DFT (r2SCAN) gives a Zn atom (bonded to 4 O; 3.93 Å from the defect) at interstitial H (charge -1; as a hydroxyl; nearest metals In at 2.7 Å, Zn at 2.7 Å, Zn at 2.7 Å, Ga at 2.9 Å and Zn at 3.0 Å) in amorphous In-Ga-Zn-O (In:Ga:Zn = 2:1:2) (remark: not checked against measurements; a learned potential made the glass; metals trap two of the electrons, and in HSE06 such forms are almost never as stable as charge +1; includes a lasting rearrangement of the glass; without the cell's charged background, about 0.2 eV higher per unit of positive charge; with the core hole its sign may differ) a Zn 1s XPS binding energy shift (initial-state approximation) referenced to the mean of all Zn sites in the defect-free film of 0.02 eV and a Zn 1s binding energy shift in the initial-state approximation, relative to the same atom without the defect of -0.13 eV.
PBEsol on HSE06 geometries predicts that vanadium at the silicon position in zincblende Si0.5Ge0.5 (an ordered alloy, charge -1, spin 1, about Td symmetry, nucleus: Si with 4 Ge at 2.39 to 2.41 Å, 3.94 Å from the atom with the most spin, mean of 12 alike) (remark: the isotropic part lacks core polarization) has a ²⁹Si isotropic hf coupling (A_xx + A_yy + A_zz)/3 of -16.1 MHz and an axial component b of the ²⁹Si hyperfine tensor (A∥ = a + 2b) of -0.20 MHz.
hybrid DFT (HSE06) gives Hf(Ga)–v(Ga) in β-gallium(III) oxide (in its lowest form at each charge) (remark: the supercell may bias an open shell's anisotropy; not checked against measurements) a ΔE_f (q = 0) at a hydrostatic volume change ΔV/V_0 = -1.5% of 69 meV, a ΔE_f (q = 0) at a hydrostatic volume change ΔV/V_0 = +1.5% of -79 meV, a formation enthalpy change of the defect in charge state 0 with -2% equibiaxial strain in the (001) plane of 34 meV, a formation enthalpy change of the defect in charge state 0 with +2% equibiaxial strain in the (001) plane of -27 meV, a formation energy change ΔE_form of the defect in charge state 0 (uniaxial stress ∥ [100], -1% strain) of 28 meV and a formation energy change ΔE_form of the defect in charge state 0 (uniaxial stress ∥ [100], +1% strain) of -19 meV.
optB86b-vdW on r2SCAN geometries predicts that the platinum–vacancy pair moving on the nitrogen sublattice in TaTiN2 in No. 141 (an ordered alloy) (remark: the same calculation in r2SCAN missed its lab check; diffusion in real samples may be far faster) has an E_a for diffusion, equilibrium c_v, vs. N2 of 4.77 eV.
rev-vdW-DF2 predicts that WO2Cl2* + Si(CH3)3* → WO2Cl* + SiCl(CH3)3* on W(110) (remark: this method puts whole depositions too far uphill; a pose with a barely broken bond is lower) has a reaction energy at infinite separation of the adsorbed species of 0.85 eV.
transition-state theory on rev-vdW-DF2//r2SCAN+rVV10 predicts that the reaction Ge-H* + SiCl4 → Ge-Cl* + SiHCl3 (ligand's swap with surface hydrogen) on Ge(100)-(2×1) with H-Ge-Ge-H surface dimers (1.28 nm² cell) (remark: not checked against measurements) has a lg(r/s⁻¹) per free surface site, gas → TS, 1 Torr, 100 °C of -13.3, a lg(r/s⁻¹) per free surface site, gas → TS, 1 Torr, 200 °C of -10.2, a lg(r/s⁻¹) per free surface site, gas → TS, 1 Torr, 300 °C of -8.1, a lg(r/s⁻¹) per free surface site, gas → TS, 1 Torr, 400 °C of -6.6, a log k (base 10, s⁻¹) referenced to the adsorbed state, T = 100 °C of -5.5 and a log k (base 10, s⁻¹) referenced to the adsorbed state, T = 200 °C of -1.8.
HSE06 on r2SCAN+rVV10 geometries gives antipolar orthorhombic (Pbca) ZrO2 with La on 6.25% of the cation sites and compensating vacancies on 1.56% of the O sites (clamped to the polar phase's (001) plane at +3% biaxial strain, in its own lowest orientation, one quasi-random Zr30La2O63 cell) (remark: not checked against measurements) an energy of the highest filled state with respect to the polar Pca2_1 film's, with the anions as the alignment reference of 0.01 eV and a CBM position referenced to the CBM of the polar Pca21 film, using anion alignment of 0.27 eV.
DFT (r2SCAN) predicts that O(C) in 4H-silicon carbide (4H polytype, charge +1, Cs symmetry, atom: the defect's O, with 3 Si as neighbours) has a single-atom spring constant k_max along the stiffest direction with all other atoms clamped of 13.2 eV/Å², a middle eigenvalue of the on-site force-constant matrix with all other atoms held fixed of 13.0 eV/Å² and a self-force constant along the softest principal axis with the rest of the lattice frozen of 6.17 eV/Å².
DFT (r2SCAN) gives an O atom (bonded to 1 In and 2 Zn; 3.59 Å from the defect) at an O vacancy (charge +2; the missing O was bonded to 3 In and 1 Zn; nearest metals Zn at 2.1 Å, In at 2.4 Å, In at 2.5 Å, In at 3.0 Å and Zn at 3.7 Å) in In-Zn-O in the amorphous phase (In:Zn at. ratio 2:1) (remark: such values missed their lab check; a learned potential made the glass; includes a lasting rearrangement of the glass) an oxygen-17 quadrupolar coupling C_Q of 4.74 MHz and an asymmetry η_Q of the quadrupole coupling tensor of 0.52.
PBEsol on HSE06 geometries predicts that F(O)–Si(Hf) in hafnon (hafnium silicate) (charge 0, spin 1/2, about C1 symmetry, nucleus: Hf with 8 O at 2.05 to 2.30 Å, 3.17 Å from the atom with the most spin) has an atomic spin population (Voronoi partitioning) of 0.001 electrons.
rev-vdW-DF2 predicts that the adsorption system SiHOC(CF3)(CHC(CF3)(O)) on iridium (100) has a net adsorbate charge (Bader partitioning of the electron density) of 0.06 e, a work function change upon adsorption at one adsorbate per 1.86 nm² of 0.10 eV and a highest-frequency harmonic mode of the adsorbate of 3060 cm^-1.
optB86b-vdW on r2SCAN geometries predicts that dissolved La in RuTi in Pm-3m (rich limits set by the pure elements or spontaneous vacancies, ignoring other compounds) (remark: the same calculation in r2SCAN missed its lab check; this route is in doubt) has an equilibrium activation energy Q for diffusion via Ti vacancies in the Ru-rich limit, measured from its lowest-energy site of 4.04 eV and an activation energy for Ti-vacancy-mediated diffusion at equilibrium under Ti-rich conditions, referenced to the most stable site of 5.57 eV.